Within r2SCAN+SOC, In₄PSb₃ (R3m) (remark: doubtful: so small a gap may close between the k-points) is found to have a calculated band-gap energy of 0.02 eV.
RuNiLaSi₂ (I-4m2) was studied in r2SCAN+rVV10, where its ΔHf equals -0.83 eV per atom.
Within DFT (r2SCAN), Al2B3N5 (R3m) (-1.5% biaxial strain in the (0001) plane) (remark: doubtful) is found to have a lattice thermal conductivity in the c direction at room temperature of 52.53 W/(m·K).
Within hybrid DFT (HSE06), SrCaMgP2 (Cmc21) is found to have a calculated band-gap energy of 1.83 eV.